Computed values

ωB97M-V/SMD//B3LYP-D4 gives aqueous HF₂⁻ attack on the Si-H bond of SiH₂(SiH₃)-H, a cluster model of silicon, in the presence of NH₄⁺ (3 further explicit waters, etchant at 1 mol/L, its parts already together, associative path) (remark: this method missed its lab check) an in vacuo electronic energy contribution to the free energy of activation at 25 °C of 19.8 kJ/mol, a continuum solvation contribution to the Gibbs energy of activation at 25 °C of 11.1 kJ/mol, a zero-point energy contribution to the Gibbs free energy of activation at 25 °C of 0.5 kJ/mol, a thermal enthalpy term ΔH‡_therm of the Gibbs energy of activation at 25 °C of 1.3 kJ/mol and a −TΔS‡ at 25 °C of 43.3 kJ/mol.
hybrid DFT (HSE06) gives an O-vacancy center plus extra F in the near-interface region of the Si₄O₅N₂/Si(001) structure (4.7 Å into the amorphous Si4O5N2 from interface 1) (remark: one site in one model; its depth differs with its charge) a net spin moment of the cell at charge -1 of 0.00 Bohr magnetons, a shortest bond length of the F atom, to Si, charge state -1 of 1.587 angstrom and an IAO-based partial atomic charge on F at total charge -1 of -0.55 e.